First-principles data

We ran HSE06 on TlHfO(AsO4) (space group P41) and found that its computed band gap is 5.50 eV.

When barium magnesium boride (BaMg<sub>30</sub>B<sub>42</sub>) (space group P31m, #157) is calculated with r2SCAN, the computed band gap is 0.00 eV.